Computed values

crystal, symmetry, system, theory, result
Co3Cu3Sn2, Pmmm, -, PET-OMat-S (machine-learned potential), lowest optical phonon frequency at Γ (imaginary shown as negative) 78.16 1/cm
UReB3, P63/mmc, "biaxial ε_∥ = +3.6%, (0001) plane", r²SCAN, lowest optical phonon frequency at Γ (imaginary shown as negative) 120.8 1/cm
LiAgSi2, P-6m2, -, r²SCAN, lowest optical phonon frequency at Γ (imaginary shown as negative) 68.36 1/cm
Sb4Se3, R-3m, -, r2SCAN+D3(BJ), lowest optical phonon frequency at Γ (imaginary shown as negative) 26.78 1/cm
Lu3O4Br, P4/mmm, -, GGA-PBEsol, lowest optical phonon frequency at Γ (imaginary shown as negative) -47.30 1/cm; one-third of the trace of the high-frequency dielectric tensor 4.712; directionally averaged long-wavelength refractive index 2.171
ordered GeS0.5Se0.5, R3m, -, rVV10, lowest optical phonon frequency at Γ (imaginary shown as negative) 50.23 1/cm
PdIrNi2Ge2, P-6m2, -, PET-OMat-S (machine-learned potential), lowest optical phonon frequency at Γ (imaginary shown as negative) 34.44 1/cm
YCo2As2, I4/mmm, -, GGA-PBEsol, lowest optical phonon frequency at Γ (imaginary shown as negative) 125.9 1/cm
AgSnSb, F-43m, -, PET-OMAD-S (machine-learned potential), lowest optical phonon frequency at Γ (imaginary shown as negative) 72.42 1/cm
In5P2As2Sb, C2, -, GGA-PBEsol, lowest optical phonon frequency at Γ (imaginary shown as negative) 54.86 1/cm
Zr6IrSb2, P-62m, -, MACE-MPA-0 (machine-learned potential), lowest optical phonon frequency at Γ (imaginary shown as negative) 71.94 1/cm
xenon, P63/mmc, -, PET-OMat-S+D3(BJ) (machine-learned potential), lowest optical phonon frequency at Γ (imaginary shown as negative) 16.67 1/cm
Nb3WMo3, Fmm2, -, MACE-MPA-0 (machine-learned potential), lowest optical phonon frequency at Γ (imaginary shown as negative) 44.28 1/cm
ordered PdSe0.5S1.5, P21, -, rVV10, lowest optical phonon frequency at Γ (imaginary shown as negative) 30.66 1/cm
ordered Al0.6In0.4N, Immm, fixed Sc3In2N5 cell, r²SCAN, lowest optical phonon frequency at Γ (imaginary shown as negative) -278.7 1/cm
Ir4Cd3Si, I4/mmm, -, GGA-PBEsol, lowest optical phonon frequency at Γ (imaginary shown as negative) 51.15 1/cm